Calculated properties

rev-vdW-DF2 gives Sc(Me-amd)3 adsorbed on Al/Sc-terminated Al3Sc(111) precovered with 6.9 H per nm² (2.03 nm² cell, Me-amd: N,N'-dimethylacetamidinate) (remark: the search may have missed a lower arrangement of the layer) a closest Sc(ads)–Al(surf) contact of 2.83 Å, a closest N(ads)–Sc(surf) contact of 2.50 Å, a closest N(ads)–Al(surf) contact of 2.15 Å, a longest Sc-N bond length in the adsorbate of 2.44 Å, a longest C-N bond length in the adsorbate of 1.47 Å and a longest Sc-C bond length in the adsorbate of 2.67 Å.